DFT results

r²SCAN-D4//ωB97X-D3(BJ) predicts that the process e⁻ + MoO(OH) → MoO⁻ + OH (DEA, gas phase) (remark: not checked against measurements; a ground state's spin is unsure) has a thermochemical threshold energy at 0 K of 4.00 eV.
CCSD(T)//ωB97X-D3(BJ) gives dissociative ionization of gaseous Ir(SiH3)(CO)3 to Ir(SiH3)(CO)2⁺ + CO + 2e⁻ by electron impact (remark: not checked against measurements) a thermochemical threshold energy at 0 K of 9.69 eV.
CCSD(T)//ωB97X-D3(BJ) predicts that the gas-phase dissociative electron attachment e⁻ + MgH(OMe) → Mg(OMe)⁻ + H (remark: not checked against measurements) has a thermochemical threshold energy at 0 K of 1.76 eV.
PBE0-D3(BJ)//ωB97X-D3(BJ) predicts that the gas-phase dissociative ionization e⁻ + NbMe4 → NbMe3⁺ + CH3 + 2 e⁻ (remark: not checked against measurements) has a thermochemical threshold energy at 0 K of 9.19 eV.
ωB97M-V//ωB97X-D3(BJ) gives the gas-phase ion-pair formation e⁻ + ZrCl4(NMe3) → ZrCl4⁻ + NMe3⁺ + e⁻ (remark: not checked against measurements) a thermochemical threshold energy at 0 K of 7.09 eV.
ωB97M-V//ωB97X-D3(BJ) gives the gas-phase dissociative ionization e⁻ + Mg(EtCp)2 → Mg(EtCp) + EtCp⁺ + 2 e⁻ (remark: not checked against measurements; a ground state's spin is unsure) a thermochemical threshold energy at 0 K of 11.44 eV.
B2GP-PLYP-D3(BJ)//ωB97X-D3(BJ) gives the gas-phase dissociative electron attachment e⁻ + GeH3(NHMe) → GeH3⁻ + NHMe (remark: not checked against measurements) a thermochemical threshold energy at 0 K of 1.76 eV.
CCSD(T)//ωB97X-D3(BJ) gives the reaction PtOBr(g) + e⁻ → PtO⁺(g) + Br⁻(g) + e⁻ (remark: not checked against measurements; some of this molecule's thresholds have a large triples correction; a ground state's spin is unsure) a thermochemical threshold energy at 0 K of 9.46 eV.
PBE0-D3(BJ)//ωB97X-D3(BJ) predicts that the gas-phase dissociative ionization e⁻ + Si(allyl)Cl3 → Si(allyl)Cl2 + Cl⁺ + 2 e⁻ (remark: not checked against measurements) has a thermochemical threshold energy at 0 K of 17.63 eV.
r²SCAN-D4//ωB97X-D3(BJ) gives the gas-phase ion-pair formation e⁻ + IrFCl2 → IrFCl⁺ + Cl⁻ + e⁻ (remark: not checked against measurements) a thermochemical threshold energy at 0 K of 9.17 eV.
B2GP-PLYP-D3(BJ)//ωB97X-D3(BJ) predicts that the gas-phase dissociative ionization e⁻ + ZnEt(OSiMe3) → ZnEt + OSiMe3⁺ (rearranged) + 2 e⁻ (remark: not checked against measurements) has a thermochemical threshold energy at 0 K of 10.53 eV.
CCSD(T)//ωB97X-D3(BJ) gives the gas-phase dissociative ionization e⁻ + CHFI2 → CHI2 + F⁺ + 2 e⁻ a thermochemical threshold energy at 0 K of 21.71 eV.